| formula | system | theory | remark | transition level above valence band of 4H-SiC (0/-2) [eV] |
|---|---|---|---|---|
| O vacancy near the interface of SiO2 on the ±c polar faces of 4H-SiC | a-SiO2, 0.7 Å from interface 2 with the C-terminated (000-1) face of 4H-SiC | TASK | one site in one model; one charge is only metastable; the defect moves or rebonds away from this site; the same calculation in HSE06 missed its lab check | 3.09 |